cobalt disilicide, type A step (close-packed edge, {100}-type riser) between (111) terraces, CaF2 structure, single-trilayer step on unreconstructed (335) vicinal, complete Si/Co/Si terraces of width 11.9 Å, minimum-energy PBEsol edge termination at the center of the chemical potential window, 5-coordinate Si as its least coordinated site, 1 additional Si per edge repeat compared with bulk plus terraces
functional: RPBE on rescaled PBEsol geometries
remark: such dipoles came out smaller than the few measured ones
step dipole moment per period (positive if it lowers the work function): 0.228 D